Crystal & Space group & Theory & Calculated VBM–CBM gap [eV] \\
\hline
W₅N₆ & P6₃/mcm, no. 193 & r2SCAN & 0.0 \\